* orthorhombic In2AlN2 (Pmc2_1): r²SCAN net spin moment 0.00 μB/atom